Simulation summary

r2SCAN+rVV10 gives the N₂/Si(100) adsorption system, bare p(2×2) substrate with buckled dimers (0.85 intact molecules per nm²) a q_ads (Bader, net) of -0.27 e and an adsorbate-induced shift of the vacuum level of -0.18 eV.
r2SCAN+rVV10 gives WCl5 adsorbed on Ru(0001), with a full layer of H in fcc hollows (coverage 0.99 per nm², intact) a q_ads (Bader, net) of -0.18 e, a work function change upon adsorption of 0.37 eV and an adsorbate spin magnetic moment from Hirshfeld partitioning (absolute value) of 1.15 μB.
r2SCAN+rVV10 predicts that (1,5-cyclooctadiene)dimethylplatinum adsorbed on α-cristobalite SiO2(101) with 4.9 single silanols per nm² (0.61 intact molecules per nm²) has a q_ads (Bader, net) of 0.09 e and an adsorbate-induced shift of the vacuum level of -0.65 eV.
r2SCAN+rVV10 predicts that Mo(NMe2)4 adsorbed on bare Cu(111) (coverage 0.67 per nm², intact) has a q_ads (Bader, net) of 0.14 e, a work function change upon adsorption of -1.52 eV and an adsorbate spin magnetic moment from Hirshfeld partitioning (absolute value) of 1.07 μB.
r2SCAN+rVV10 predicts that SiHMe3 adsorbed on Ge(100)-(2×1), with one Cl on each dimer atom (coverage 0.78 per nm², intact) has a q_ads (Bader, net) of 0.00 e and an adsorbate-induced shift of the vacuum level of 0.14 eV.
rev-vdW-DF2 predicts that SiF₂N(CH₃)₂ on Si-terminated NiSi₂(111) has a total net Bader charge summed over the adsorbate atoms of -0.46 e, an adsorbate-induced work function change, one adsorbate per 1.15 nm² of -0.46 eV and a highest harmonic wavenumber of the adsorbate of 3052 cm-1.
r2SCAN+rVV10 predicts that SiH4 adsorbed on bare amorphous HfO2 (coverage 0.84 per nm², intact) (remark: one small patch, and a learned potential made the glass; at best metastable, as a reacted form is lower in r2SCAN+rVV10) has a q_ads (Bader, net) of 0.20 e and an adsorbate-induced shift of the vacuum level of 0.26 eV.
rev-vdW-DF2 predicts that AlH(EtCp) adsorbed on Al/Ni-terminated NiAl(110) (remark: some starts fell apart, so it may be short-lived) has a total net Bader charge summed over the adsorbate atoms of 0.19 e, an adsorbate-induced work function change, one adsorbate per 0.94 nm² of -0.77 eV and a highest harmonic wavenumber of the adsorbate of 3149 cm-1.
r2SCAN+rVV10 gives HfCl₄ on O-terminated TiN(111), with 1 ML O in the next-layer N sites and 1/3 of the O atoms capped by H (1.08 intact molecules per nm²) (remark: an idealized termination) a q_ads (Bader, net) of -0.06 e and a work function change upon adsorption of 2.08 eV.
rev-vdW-DF2 predicts that N2 adsorbed on Rh(111) precovered with 9.9 O per nm² (1.01 nm² cell) (remark: the search may have missed a lower arrangement of the layer) has a total net Bader charge summed over the adsorbate atoms of 0.00 e, an adsorption-induced work function change of -0.03 eV and a highest harmonic wavenumber of the adsorbate of 2350 cm-1.
r2SCAN+rVV10 predicts that NH₂ on unpassivated GaN(10-10) (1.01 intact molecules per nm²) has a q_ads (Bader, net) of -0.50 e, an adsorbate-induced shift of the vacuum level of -0.61 eV and an adsorbate spin magnetic moment from Hirshfeld partitioning (absolute value) of 0.01 μB.
rev-vdW-DF2 gives CH* on Si-terminated CoSi₂(111) precovered with 16.1 Si*/nm² (slab cell with a surface area of 1.12 nm²) a total net Bader charge summed over the adsorbate atoms of -1.89 e, an adsorption-induced work function change of -0.27 eV and a highest harmonic wavenumber of the adsorbate of 2997 cm-1.
r2SCAN+rVV10 gives Si(OEt)4 adsorbed on fluorinated monoclinic ZrO2(-111), with 18.0 F per nm² (0.75 intact molecules per nm²) (remark: the surface is metastable, as it has a lower form; a bond of the surface opens) a q_ads (Bader, net) of 0.21 e and an adsorbate-induced shift of the vacuum level of -1.70 eV.
rev-vdW-DF2 gives MoF₆ adsorbed on the Mo(110) surface precovered with 5.3 × 10^14 CH₃/cm² (slab cell with a surface area of 1.12 nm²) a total net Bader charge summed over the adsorbate atoms of -1.93 e, an adsorption-induced work function change of 1.47 eV and a highest harmonic wavenumber of the adsorbate of 600 cm-1.
rev-vdW-DF2 predicts that Mo((CH3)3CN)(N(CH3)2) adsorbed on Si-terminated tetragonal MoSi2(112) has a total net Bader charge summed over the adsorbate atoms of -1.12 e, an adsorbate-induced work function change, one adsorbate per 1.24 nm² of -0.98 eV and a highest harmonic wavenumber of the adsorbate of 3012 cm-1.
rev-vdW-DF2 gives ring-C6 adsorbed on Si-terminated Mo3Si(110) (ring-C6: a ring of bare carbon atoms) a total net Bader charge summed over the adsorbate atoms of -3.24 e, an adsorbate-induced work function change, one adsorbate per 1.35 nm² of 0.16 eV and a highest harmonic wavenumber of the adsorbate of 1234 cm-1.